Within r2SCAN, Ca$_2$ScZrO$_6$ [P2$_1$/c, monoclinic] is found to have an elastic stiffness C46 of 0.9 GPa.

Within r2SCAN, BaRh2B2 [I4/mmm] is found to have an elastic stiffness C11 of 238 GPa, an elastic stiffness C12 of 96.4 GPa, an elastic stiffness C13 of 38.3 GPa, an elastic stiffness C33 of 127 GPa, an elastic stiffness C44 of 26.6 GPa and an elastic stiffness C66 of 126 GPa.

BaFe$_2$(P$_2$O$_7$)F$_2$ [Pmmn, orthorhombic] was studied in r²SCAN+U, where its elastic stiffness C11 equals 165 GPa, its elastic stiffness C12 equals 78.8 GPa, its elastic stiffness C13 equals 67.5 GPa, its elastic stiffness C22 equals 114 GPa, its elastic stiffness C23 equals 57.0 GPa and its elastic stiffness C33 equals 105 GPa.

Pd5Se2 [C2/c] was studied in r2SCAN, where its elastic stiffness C11 equals 166 GPa, its elastic stiffness C12 equals 116 GPa, its elastic stiffness C13 equals 111 GPa, its elastic stiffness C22 equals 160 GPa, its elastic stiffness C23 equals 115 GPa and its elastic stiffness C33 equals 161 GPa.

Within r2SCAN, YPdF$_5$ [P-1, triclinic] is found to have an elastic stiffness C45 of -17.7 GPa, an elastic stiffness C46 of 0.6 GPa and an elastic stiffness C56 of 1.4 GPa.

molybdenum disilicide [Pnma, orthorhombic] was studied in r2SCAN, where its elastic stiffness C11 equals 370 GPa, its elastic stiffness C12 equals 109 GPa, its elastic stiffness C13 equals 95.4 GPa, its elastic stiffness C22 equals 373 GPa, its elastic stiffness C23 equals 107 GPa and its elastic stiffness C33 equals 484 GPa.

Within r2SCAN, VCr$_5$Si$_2$ [P-4m2, tetragonal] is found to have an elastic stiffness C11 of 413 GPa, an elastic stiffness C12 of 44.1 GPa, an elastic stiffness C13 of 58.1 GPa, an elastic stiffness C33 of 400 GPa, an elastic stiffness C44 of 147 GPa and an elastic stiffness C66 of 146 GPa.

Cs2Se3 [Cmc21] was studied in r²SCAN+rVV10, where its elastic stiffness C44 equals 6.5 GPa, its elastic stiffness C55 equals 9.9 GPa and its elastic stiffness C66 equals 10.5 GPa.

Within r²SCAN+U, MnVF$_5$ [C2/c, monoclinic] is found to have an elastic stiffness C46 of 0.5 GPa.

Mn$_3$TiSe$_6$ [R3, rhombohedral] was studied in r2SCAN, where its elastic stiffness C15 equals 1.7 GPa.

Na$_{17}$Ba$_{14}$CaN$_6$ [P-1, triclinic] was studied in r2SCAN, where its elastic stiffness C24 equals -0.5 GPa, its elastic stiffness C25 equals 0.1 GPa, its elastic stiffness C26 equals -1.8 GPa, its elastic stiffness C34 equals -0.3 GPa, its elastic stiffness C35 equals -1.2 GPa and its elastic stiffness C36 equals 0.2 GPa.

Ni$_6$SnSi [P4/mmm, tetragonal] was studied in r2SCAN, where its elastic stiffness C11 equals 298 GPa, its elastic stiffness C12 equals 160 GPa, its elastic stiffness C13 equals 166 GPa, its elastic stiffness C33 equals 294 GPa, its elastic stiffness C44 equals 119 GPa and its elastic stiffness C66 equals 121 GPa.

SrSnOSe [Pnma, orthorhombic] was studied in r²SCAN+rVV10, where its elastic stiffness C44 equals 18.1 GPa, its elastic stiffness C55 equals 25.8 GPa and its elastic stiffness C66 equals 17.6 GPa.

Within r²SCAN+rVV10, MnScInTe3 [Cmcm] is found to have an elastic stiffness C44 of 3.2 GPa, an elastic stiffness C55 of 22.7 GPa and an elastic stiffness C66 of 25.5 GPa.

beta-bismuth oxide was studied in r2SCAN, where its elastic stiffness C11 equals 74.0 GPa, its elastic stiffness C12 equals 18.1 GPa, its elastic stiffness C13 equals 13.8 GPa, its elastic stiffness C33 equals 74.9 GPa, its elastic stiffness C44 equals 30.9 GPa and its elastic stiffness C66 equals 31.0 GPa.

Within r2SCAN, MgZn2Al3 [Immm] is found to have an elastic stiffness C11 of 145 GPa, an elastic stiffness C12 of 46.1 GPa, an elastic stiffness C13 of 30.6 GPa, an elastic stiffness C22 of 111 GPa, an elastic stiffness C23 of 50.4 GPa and an elastic stiffness C33 of 146 GPa.

Within r²SCAN+U, BiCrF$_6$ [R-3, rhombohedral] is found to have an elastic stiffness C11 of 38.9 GPa, an elastic stiffness C12 of -5.5 GPa, an elastic stiffness C13 of 19.3 GPa, an elastic stiffness C33 of 62.5 GPa, an elastic stiffness C44 of 38.7 GPa and an elastic stiffness C14 of -17.5 GPa.

Within r2SCAN, La$_2$Ir$_3$Ge$_5$ [Ibam, orthorhombic] is found to have an elastic stiffness C11 of 235 GPa, an elastic stiffness C12 of 102 GPa, an elastic stiffness C13 of 107 GPa, an elastic stiffness C22 of 237 GPa, an elastic stiffness C23 of 94.9 GPa and an elastic stiffness C33 of 194 GPa.

Within r²SCAN+rVV10, La2Cl5 [P21/m] is found to have an elastic stiffness C46 of -3.3 GPa.

Within r²SCAN+U, melilite-type Ca$_2$CoSi$_2$O$_7$ is found to have an elastic stiffness C11 of 148 GPa, an elastic stiffness C12 of 95.9 GPa, an elastic stiffness C13 of 56.9 GPa, an elastic stiffness C33 of 159 GPa, an elastic stiffness C44 of 23.7 GPa and an elastic stiffness C66 of 55.5 GPa.

Within r2SCAN, BaMg2PtAu [I4mm] is found to have an elastic stiffness C11 of 85.5 GPa, an elastic stiffness C12 of 38.4 GPa, an elastic stiffness C13 of 48.4 GPa, an elastic stiffness C33 of 87.9 GPa, an elastic stiffness C44 of 23.4 GPa and an elastic stiffness C66 of 24.5 GPa.

Mn$_5$Ir [C2/m, monoclinic] was studied in r2SCAN, where its elastic stiffness C46 equals -2.3 GPa.

PrPdGa [Pnma, orthorhombic] was studied in r2SCAN, where its elastic stiffness C44 equals 34.9 GPa, its elastic stiffness C55 equals 15.4 GPa and its elastic stiffness C66 equals 18.5 GPa.

Within r2SCAN, ScMgZnSn [Pmmm, orthorhombic] is found to have an elastic stiffness C11 of 136 GPa, an elastic stiffness C12 of 56.0 GPa, an elastic stiffness C13 of 41.7 GPa, an elastic stiffness C22 of 132 GPa, an elastic stiffness C23 of 23.7 GPa and an elastic stiffness C33 of 119 GPa.